Crystal; Case; Functional; Remark; Hf 4f7/2 core-level shift with respect to the substrate line [eV]
hydroxylated monoclinic HfO2 (-111) facet with 2.3 terminal OH and 2.3 μ-OH groups per nm²; "Hf atom (in C3H8HfN; bonded to N, and to 3 O of the surface) of the adsorbed product of the step O-H* + (O)2Hf(NEtMe)2* → (O)3Hf(NEtMe)* + HNEtMe (earlier: Hf(NEtMe)4 binds at O-H and loses NEtMe as HNEtMe, then the grafted group loses NEtMe as HNEtMe to another O-H), θ = 0.76 nm⁻²"; HSE06 ΔSCF on r2SCAN+rVV10 geometries; "its lab check passed, but had no case like this; the product may have lower forms; less sure for a transition metal in a compound"; -0.44